Calculated properties

Task: estimate the r2SCAN + T-matrix and Boltzmann transport result for a C(In) center in InN (indium(III) nitride) (1E20 defects/cm3 of charge +1, C relaxes away from the ideal site, no phonon scattering by carriers, direction-averaged) (remark: this method missed its lab check on dopants that give free carriers; the defect's scattering is probably a little low).
Answer: suppression of the phonon thermal conductivity at 300 K 78 % and increase in inverse thermal conductivity at 300 K 31 m K/kW